With r2SCAN+rVV10, we obtain for a free-standing (100) film of 8 cation layers cut from rock salt (Fm-3m) MgO (2×2 cell, with 2 HCl taken up on each face per 35 Å² cell) (remark: not checked against measurements; sensitive to the arrangement of H) a mean Bader charge of the cations in cation layer 1 from the higher-vacuum-level face of 1.68 e, a mean Bader charge of the cations in cation layer 2 from the higher-vacuum-level face of 1.67 e, a mean Bader charge of the cations in cation layer 3 from the higher-vacuum-level face of 1.67 e, a mean Bader charge of the cations in cation layer 4 from the higher-vacuum-level face of 1.67 e, a mean Bader charge of the cations in cation layer 5 from the higher-vacuum-level face of 1.67 e and a mean Bader charge of the cations in cation layer 6 from the higher-vacuum-level face of 1.67 e.

With transition-state theory with Eckart tunneling on r2SCAN-D4//ωB97X-D3(BJ), we obtain for the gas-phase reaction Hf(CH3)2Cp2 + SiH3NHSiH3 → Hf(N(SiH3)2)(CH3)2Cp + CpH (second reactant: a molecular model of an imide bridge; surface modeled: silicon nitride) (remark: not checked against measurements) a log10 k at 100 °C (high-pressure limit, k in cm³ molecule⁻¹ s⁻¹) of -32.2, a log10 k at 200 °C (high-pressure limit, k in cm³ molecule⁻¹ s⁻¹) of -28.9, a log10 k at 300 °C (high-pressure limit, k in cm³ molecule⁻¹ s⁻¹) of -26.7 and a log10 k at 400 °C (high-pressure limit, k in cm³ molecule⁻¹ s⁻¹) of -25.1.

With r2SCAN with semicore states, we obtain for an O atom (bonded to 2 In and 1 Ga at 1.85 to 2.20 Å) in amorphous InGaZnO4 of low density (5.24 g/cm³) (defect-free, quenched sample 2) (remark: such values missed their lab check; a learned potential made the glass) a ¹⁷O QCC (C_Q) of 5.01 MHz.

Calculations on an O atom (bonded to 2 In and 1 Ga; to 3 In and 1 Ga without the defect; 2.47 Å from the defect) at an O vacancy holding one H (charge +1; as H on metal; the missing O was bonded to 2 In and 1 Ga; nearest metals In at 2.1 Å, In at 2.4 Å, Zn at 2.6 Å, Ga at 2.7 Å and Zn at 3.1 Å) in amorphous In-Ga-Zn-O (In:Ga:Zn = 2:1:1) with r2SCAN (remark: such values missed their lab check; a learned potential made the glass) yield a ¹⁷O QCC (C_Q) of -4.35 MHz and a quadrupolar asymmetry of 0.73.